| Crystal | Symmetry | System | Functional | Remark | Result |
|---|---|---|---|---|---|
| non-crystalline Ga2O3 | - | Ga atom (bonded to 4 O; 3.11 Å from the defect) at an O vacancy holding one H (charge -1; as H on metal; the missing O was bonded to 3 Ga; nearest metals Ga at 1.4 Å, Ga at 1.7 Å, Ga at 2.1 Å, Ga at 3.1 Å and Ga at 3.5 Å) | r2SCAN meta-GGA | such values missed their lab check; a learned potential made the glass; metals trap two of the electrons | ⁷¹Ga NMR quadrupolar coupling parameter C_Q -10.3 MHz; EFG asymmetry parameter η 0.70 |
| interstitial Cl near the interface of SiO2 on Si3N4 | - | 2.5 Å into the amorphous SiO2 from interface 2, bonded to 1 N at charge +1, bonded to 1 Si at charge -1 | TASK | one site in one model; its depth differs with its charge; the same calculation in HSE06 missed its lab check | defect effective U parameter centered on charge state 0 0.91 eV |
| In-Ga-O in the amorphous phase (In:Ga at. ratio 3:1) | - | O atom (neighbours Ga at 1.86 Å (which has 4 O), In at 2.07 Å (6 O), In at 2.09 Å (6 O); 2.92 Å from the defect) at an O vacancy (charge +2; the missing O was bonded to 4 In; nearest metals In at 2.5 Å, In at 2.6 Å, In at 2.7 Å, In at 2.8 Å and Ga at 2.9 Å), broadening of 1 eV, energy axis shifted so the ZnO peak matches experiment | LAK with a full core hole on r2SCAN geometries | not checked against measurements; a learned potential made the glass | maximum cross-section σ_max of the 1st of 2 O K-edge absorption peaks 0.96 Mb; σ_abs at O K-edge peak 2 of 2 0.68 Mb |
| TiSi2 | Fddd | randomly placed S atoms on Si sites, 11.9 per 100 lattice sites, or 18% of the Si sites | LDA on PBEsol geometries | - | density of states at the Fermi level 0.40 states/(eV atom) |
| a-InGaZnO (In:Ga:Zn = 3:1:1) | - | In atom (with a share of the trapped electrons; neighbours O at 2.08, 2.26 and 2.45 Å; H at 2.03 Å; nearest metal Ga at 2.71 Å; 1.5 Å from the defect) at an O vacancy with one H 2.7 Å away (charge -1; as H on metal; the missing O was bonded to 2 In and 1 Ga; the metals nearest to the vacant site are In at 1.5 Å, Ga at 1.7 Å, In at 2.9 Å, Zn at 3.2 Å and In at 3.3 Å) | r2SCAN meta-GGA | not checked against measurements; a learned potential made the glass; metals trap two of the electrons, and in HSE06 such forms are almost never as stable as charge +1; includes a lasting rearrangement of the glass; without the cell's charged background, about 0.2 eV higher per unit of positive charge; with the core hole its sign may differ | initial-state In 1s binding energy relative to the average for indium in the defect-free film 0.46 eV; change in the atom's initial-state In 1s binding energy on introducing the defect 0.14 eV |
| interstitial H in amorphous InGaZnO4 of low density (5.53 g/cm³) | - | 168-atom sample no. 7 | HSE06 (relaxed in HSE06) + transition-state theory with r2SCAN prefactors | a learned potential made the glass; the activation energy is too high, to judge by measurements | log10(D [cm²/s]) (q = +1, T = 100 °C) -16.3; log10(D [cm²/s]) (q = +1, T = 200 °C) -13.0; log10(D [cm²/s]) (q = +1, T = 300 °C) -10.9; log10(D [cm²/s]) (q = +1, T = 400 °C) -9.5 |
| wurtzite ZnO | P63mc | carbon substituting for oxygen, M_tot = 1 μ_B at q = +3, M_tot = 0 μ_B at q = +2, metastable state at q = +3 | HISS | one charge is never the lowest (negative U); this method missed its lab check | (3+/2+) level relative to the valence band maximum 1.53 eV; (3+/2+) level's depth below the conduction band minimum 1.93 eV |
| hydroxylated (001) face of anatase-phase TiO2 bearing 4.7 terminal OH groups per square nanometer | - | Ti atom (in F2HOTi; bonded to 2 F and O, and to 2 O of the surface) of the adsorbed product of the step O-TiF3* + H2O → O-TiF2(OH)* + HF (earlier: TiF4 binds at O-H and loses F as HF), surface coverage 0.78 nm⁻² | HSE06 ΔSCF on r2SCAN+rVV10 geometries | not checked against measurements; the real surface's full reconstruction is left out; the product may have lower forms; less sure, as electrons probably drifted into a level that the hole pulls down; less sure for a transition metal in a compound | Ti 2p3/2 CLS relative to Ti coordinated to 4 F in an isolated TiF4 molecule -3.51 eV |